1. Si2N2O, interstitial vanadium diffusion, orthorhombic, doubly positive, unpaired electrons: 3: RPA+ on HSE06's orbitals (remark: this method missed its lab check) activation energy for migration along [0 0 1] 0.76 eV
2. SiC (F-43m), interstitial Co diffusion, 3C, singly positive, unpaired electrons: 2: HSE06 hybrid DFT migration barrier for 3D percolation 2.15 eV
3. HfO2, interstitial Al diffusion, monoclinic, triply positive: RPA+ on r2SCAN's orbitals (remark: this method missed its lab check) migration barrier in the (1 0 0) plane 2.57 eV
4. Al2O3, interstitial C diffusion, corundum, doubly negative: RPA+ on HSE06's orbitals (remark: this method missed its lab check) migration energy E_m for 3D transport 2.21 eV
5. ZnO (P63mc), interstitial Br diffusion, wurtzite, singly negative: HSE06 hybrid DFT migration barrier for 3D percolation 0.93 eV
6. AlAs, interstitial H diffusion, zinc-blende, singly negative: RPA+ on HSE06's orbitals migration energy E_m for 3D transport 1.31 eV
7. TiO2 (I41/amd), interstitial Fe diffusion, anatase, triply positive, unpaired electrons: 5: HSE06 hybrid DFT migration barrier for 3D percolation 0.80 eV
8. BN, interstitial Co diffusion, zinc-blende, net charge 0, unpaired electrons: 1: RPA+ on r2SCAN's orbitals (remark: this method missed its lab check) migration energy E_m for 3D transport 0.83 eV